Calculated properties

compound, system, functional, remark, result
"aqueous conversion of [YF(OH)(H2O)6]⁺ (dodecahedral, singlet) to [YF(OH)(H2O)4]⁺ (octahedral, singlet)", any H2O consumed or released counted as liquid water, PBE0-D3(BJ)/SMD//B3LYP-D4 with no outer waters, not checked against measurements, ΔG° at 25 °C -9.2 kJ mol⁻¹
"monoclinic Hf₀.₅Zr₀.₅O₂, space group P21/c, doped with lanthanum (6.25% of cation sites) and containing 1.56% compensating oxygen vacancies", "coherent with the (001) plane of the polar phase at -1% biaxial strain, in its own most stable orientation, one SQS supercell (Hf₁₅Zr₁₅La₂O₆₃)", r²SCAN+rVV10, -, average Born effective charge of La 4.33 e; average Born effective charge of Hf 5.17 e; average Born effective charge of Zr 5.23 e; average Born effective charge of O -2.61 e
gaseous Ru(CO)4(PH3), name: tetracarbonyl(phosphine)ruthenium, ωB97M-V without VV10//ωB97X-D3(BJ), not checked against measurements, mean static electronic polarisability 18.7 Å3
"transfer of the CH₃NC(CH₃)NCH₂ ligand from adsorbed Ni(CH₃NC(CH₃)NCH₂) to the Ni(111) surface, giving Ni* and CH₃NC(CH₃)NCH₂*", -, rev-vdW-DF2, this method puts whole depositions too far uphill, ΔrE for separately adsorbed species 0.18 eV
Al₂O₃/In₀.₅Ga₀.₅As(110) interface, Al atom (bonded to 3 O at 1.70 to 1.86 Å and 1 As at 2.45 Å; 1.3 Å into the amorphous Al2O3 from the interface) in a stack, r²SCAN ΔSCF on HSE06 geometries, atoms' shifts narrowly missed their lab check; one small model of the interface; the alloy is an ordered stand-in; the frozen core made Al's shifts 12% off in test molecules, EB − ⟨EB⟩ for Al 2p (average taken inside the amorphous Al₂O₃) -1.46 eV
GaAs (space group F-43m) doped with Te to 1.4×10²¹ cm⁻³ (6.25% substitution of As), "periodically repeated neutral dopants, lattice constants fixed at the undoped r2SCAN values, no SOC", HSE06 on r²SCAN geometries, not checked against measurements; the sampled k-points may miss some valleys, penetration of the Fermi level into the conduction band 0.792 eV
aqueous-phase conversion of [In(H₂O)₆]³⁺ to [In(C₉H₆NO)(H₂O)₄]²⁺ by uptake of C₉H₆NO⁻ and loss of 2 H₂O, "ligand, in any protonation state: 8-hydroxyquinolinate", r²SCAN-D4/SMD//B3LYP-D4 with no outer waters, the same calculation in ωB97M-V/SMD missed its lab check; the method's mean absolute error on like measurements is 8.8 log units; a structure keeps a stray imaginary mode, log10 of the association constant at 25 °C 23.6
clean Ru(0001), "ordered monolayer of the alcohol C4H10O (R-OH → RO* + ½ H2, R = butyl)", optB88-vdW on rev-vdW-DF2 geometries, "not checked against measurements; a small difference, which magnifies errors", ΔE_rxn per additional molecule for a coverage change from 3.97 to 4.54 nm⁻² (exothermic if negative) -1.0 eV; ΔE_rxn per additional molecule for a coverage change from 4.54 to 5.29 nm⁻² (exothermic if negative) -1.1 eV